Computed values

1. trigonal Mg5HgS4Se2 (P3m1, trigonal): HSE cell parameter a 4.122 Å, c lattice constant 19.86 Å, crystallographic density D_x 3.457 g/cc, average distance from each atom to its closest neighbor 2.477 Å, shortest Hg–neighbor distance in the first coordination shell 2.546 Å, longest center-to-vertex distance in the Hg coordination polyhedron 2.671 Å
2. monoclinic LiLa2RuO6 (C2/m, monoclinic), -2.4% biaxial strain in the (001) plane: GGA-PBEsol (remark: doubtful: the gap is so narrow that the bands may be crossed or inverted) calculated band gap E_g 0.07 eV